| Crystal | System | Theory | Al-O distance in the transition state (breaking bond) [Å] | Magnitude of the transition state's imaginary frequency (rigid slab) [cm-1] | Net Bader charge on the adsorbate in the transition state [e] | Zero-point correction to the forward barrier [eV] |
|---|---|---|---|---|---|---|
| the reaction Al(CH3O)(CH3)2* → Al(CH3)2* + CH3O* on Al-terminated D023-ZrAl3(110) | - | rev-vdW-DF2 | 2.27 | 37 | -0.79 | -0.03 |
| acetylacetonate ligand transfer to the Al/Ru-terminated RuAl(110) surface (Al(C2H5)2(acac)* → Al(C2H5)2* + acac*) | acac: acetylacetonate | rev-vdW-DF2 | 2.53 | 107 | -0.80 | -0.05 |